- interstitial Cl in amorphous Ga-Zn oxide (Ga:Zn = 2:1), at a site where it rests at charge -1 as a chloride ion, with Cl bonded to Zn at 2.48 Å, Zn at 2.56 Å, Ga at 2.70 Å, Zn at 2.77 Å, Fermi level at the conduction band minimum, against ½Cl2: HSE06 (relaxed in HSE06) (remark: a learned potential made the glass; not checked against measurements; one site in one model) E_form, charge state -1 -1.95 eV
- rutile TiO2 (P42/mnm), W on Ti's site, charge +1, spin 1/2, about D2h symmetry, nucleus: O with 3 Ti at 1.94 to 1.97 Å, 4.62 Å from the atom with the most spin, mean of 4 alike: PBEsol on HSE06 geometries (remark: the sign means little, as η is near 1) ¹⁷O CQ 0.94 MHz
- Cl transfer to the surface (MoOCl₄* → MoOCl₃* + Cl*) on the Si-terminated (112) slab of tetragonal MoSi₂ with a preadsorbed O layer of 12.1 atoms nm⁻², slab cell with a surface area of 1.24 nm²: optB88-vdW//rev-vdW-DF2 (remark: the same calculation in rev-vdW-DF2 missed its lab check on clean surfaces' barriers; the layer has a lower arrangement that the search missed; the surface itself rearranges; may include a further rebuilding of the surface; any barrier to entering the layer is left out; the top lies below the separated reactants or products) transition-state energy relative to the gas-phase reactant -1.95 eV
- gas-phase dissociative electron attachment e⁻ + ZrCl2(NMe2)2 → ZrCl(NMe2)2 + Cl⁻: PBE0-D3(BJ)//ωB97X-D3(BJ) (remark: not checked against measurements) thermochemical threshold Eth(0 K) 1.63 eV
- anatase TiO2 with 1 Be for Ti and 1 interstitial Be in 16 formula units, lowest arrangement found, stress-free, space group P1, the ideal anatase cell's axes a ≤ b: DFT (LDA) (remark: not checked against measurements; includes local shifts around the defects) site-averaged Ti polar displacement δa 0.043 Å, average polar shift of Ti in the b direction 0.004 Å, c component of the average Ti polar displacement 0.021 Å
- wurtzite AlN (P63mc), Ge on N's site, charge +1, spin 1, about Cs symmetry, nucleus: Al with 4 N at 1.86 to 2.28 Å and 1 Ge at 2.42 Å, 2.42 Å from the atom with the most spin: DFT-HSE06 (remark: the isotropic part lacks core polarization) smallest-magnitude principal value of the ²⁷Al hyperfine tensor 7.75 MHz, aluminum-27 A-tensor principal value ranked second by magnitude -12.7 MHz, principal ²⁷Al hyperfine coupling of largest magnitude -12.8 MHz
- 4H-SiC (P63mc), Y on C's site, on the 2a site with 4 Si neighbours at a mean 1.89 Å: DFT-HSE06 (remark: the host's gap may be too narrow; not checked against measurements) transition level (3+/4+) above Ev 0.50 eV, transition level (3+/4+) below Ec 2.64 eV, triple donor level (2+/3+) above Ev 1.22 eV, triple donor level (2+/3+) below Ec 1.92 eV, double donor level (+/2+) above Ev 1.96 eV, double donor level (+/2+) below Ec 1.18 eV
- polar orthorhombic (Pca21) HfO2 with Lu on 12.5% of the cation sites and Nb on 12.5% of the cation sites, stress-free, one quasi-random Hf24Lu4Nb4O64 cell: r2SCAN+rVV10 (remark: not checked against measurements) unit-cell edge length a 5.239 Å, cell parameter b 5.024 Å, c lattice parameter 5.055 Å
- monoclinic HfO₂, substitutional sulfur on the oxygen site (S_O), at the O site with 3 Hf neighbors (average distance 2.08 Å), spin moment 0 μB in the +2 charge state and 1 μB in the +1 charge state: DFT-HSE06 (remark: it has rearranged away from the named sites; one charge is never the lowest (negative U); such barriers missed their lab check, and real ones can be far lower) Marcus electron-capture barrier, q = +2 0.08 eV
- Si2H6 adsorbed on hydroxylated α-Al2O3(0001), with 15.3 bridging OH per nm², coverage 0.73 per nm², intact: r2SCAN+rVV10 (remark: some Bader basins are ill defined) adsorbate charge state from Bader charge analysis (net charge, electron gain negative) 0.01 e
- clean (001) surface of germanium with 2×1 periodicity, reaction NH3(g) → NH2* + H* (dissociative adsorption) at neighbouring atoms of two dimers in one row (bare Ge and bare Ge), in-plane supercell area 2.56 nm²: HSE06-D3(BJ)//r2SCAN+rVV10 (remark: not checked against measurements) binding energy before reaction (negative if bound) -1.20 eV, energy change on going from the separated reactants to the product -0.69 eV
- the reaction Ru(C2H5)Cp(CO)2* → Ru(C2H5)(CO)2* + (Cp)* on Ru(0001) precovered with 7.5 H per nm², 1.59 nm² cell: rev-vdW-DF2 (remark: DFT didn't follow the whole path) breaking Ru-C bond distance at the TS 2.23 Å, absolute value of the transition-state imaginary frequency, frozen slab 42 cm⁻¹, net atomic Bader charges summed over the adsorbate in the transition state -0.92 e, zero-point vibrational energy correction to the forward reaction barrier -0.08 eV
- gaseous MoO(NMe2)⁻, triplet, anion of: (dimethylamido)oxomolybdenum: PBE0-D3(BJ)//ωB97X-D3(BJ) ΔEel(triplet → quintet) 0.06 eV
- one Cl₂ molecule on a defect-free, unsupported hexagonal SiO₂ bilayer membrane: rev-vdW-DF2 on r2SCAN+rVV10 geometries (remark: r2SCAN+rVV10 missed its lab check on the few such cases measured; partly strain, at r2SCAN+rVV10's lattice constant) permeation TS energy (gas-phase reference) 1.58 eV, permeation barrier height E(TS) − E(physisorbed) 1.80 eV, barrier from the energy minimum inside the pore to the highest point along the translocation pathway 0.63 eV
- beta-Si₃N₄ (P6₃/m, #176), complex of substitutional boron on the silicon site and a missing nitrogen atom (B_Si–v_N), charge -1, spin 1/2, on the N site with 3 Si at a mean 1.73 Å, about Cs symmetry, nucleus: B with 3 N at 1.47 to 1.50 Å, part of the defect, 3.37 Å from the atom with the most spin: PBEsol on HSE06 geometries (remark: this charge is never the stable one) isotropic ¹¹B hyperfine coupling constant 0.76 MHz, ¹¹B anisotropic hyperfine constant b (A∥ = a + 2b) 0.92 MHz, ¹¹B quadrupolar coupling constant CQ 3.04 MHz, spin density integrated over the atom's Voronoi cell 0.013 electrons
- bare W(110), reaction HfCp(NMe2)3 → C11H22HfN3* + H* (by C-H scission; HfCp(NMe2)3 = (cyclopentadienyl)tris(dimethylamido)hafnium) at a full inhibitor layer of butyl(dimethylamino)dimethylsilane (bound by SiMe2(nBu)(NMe2) → SiC8H20N* + ½ H2; 2.0 per nm²), 1.48 nm² cell, gas at 10 Pa: transition-state theory on rev-vdW-DF2//r2SCAN+rVV10 (remark: not checked against measurements; a product has no bond to the surface, and might desorb; with estimated vibrations) log10 of the rate constant of the reverse reaction in s⁻¹ at 250 °C 5.9
- polar orthorhombic (Pca21) HfO2 with Ti on 6.25% of the cation sites, (111) film at 0% biaxial strain, one quasi-random Hf30Ti2O64 cell: DFT-r2SCAN (remark: not checked against measurements) mean static k value at fixed strain 24.0, static dielectric constant normal to the film at fixed strain 23.7, average high-frequency dielectric constant ε∞ 4.84, static dielectric constant for E ∥ a (long axis), clamped cell 20.9, strain-clamped static dielectric constant εbb 26.3, εc at fixed strain (static, polar axis) 24.9
- B and Lu co-doped wurtzite AlN (8.33% and 8.33% of cation sites, respectively), cell and ions relaxed to zero stress, one Al₄₀B₄Lu₄N₄₈ SQS cell, single ferroelectric domain: DFT-r2SCAN (remark: not checked against measurements) piezoelectric tensor element e33 1.54 C/m2, piezoelectric tensor element e31 -0.47 C/m2, piezoelectric tensor element e15 -0.24 C/m2, effective piezoelectric stress coefficient e31,f of a clamped film -1.01 C/m2
- gas-phase dissociation MnCpF⁺ → MnCp⁺ + F: ωB97M-V//ωB97X-D3(BJ) (remark: not checked against measurements) dissociation energy at 0 K 3.96 eV
- CHOH(a) → CH(a) + OH(a) on the nickel (111) surface: RPBE//rev-vdW-DF2 (remark: not checked against measurements) ΔrE for separately adsorbed species -0.59 eV
- the gas-phase dissociative electron attachment e⁻ + LaCl3(C2H4) → LaCl3⁻ + C2H4: B2GP-PLYP-D3(BJ)//ωB97X-D3(BJ) (remark: not checked against measurements) thermochemical threshold Eth(0 K) -0.71 eV
- HCN(ads) → CH(ads) + N(ads) on Si-terminated IrSi(011) (axes b < a < c): r2SCAN+rVV10//rev-vdW-DF2 (remark: the same calculation in rev-vdW-DF2 missed its lab check; a much lower path may exist) activation energy from the adsorbed reactant 2.47 eV, transition-state energy relative to the gas-phase reactant 0.90 eV
- gas-phase dissociative ionization e⁻ + GaBr3(thf) → GaBr3 + THF⁺ + 2 e⁻, thf: tetrahydrofuran: ωB97M-V//ωB97X-D3(BJ) (remark: not checked against measurements) thermochemical threshold Eth(0 K) 10.39 eV
- an isolated pair of neutral Li and Sb atoms, lowest electronic state found, relative to the separate atoms: scalar-relativistic ωB97M-V (remark: not checked against measurements) pair potential V(r) at r = 1.4 Å 7.805 eV, pair potential V(r) at r = 1.5 Å 5.555 eV, pair potential V(r) at r = 1.6 Å 3.888 eV, pair potential V(r) at r = 1.8 Å 1.267 eV, pair potential V(r) at r = 2 Å -0.294 eV, pair potential V(r) at r = 2.2 Å -1.206 eV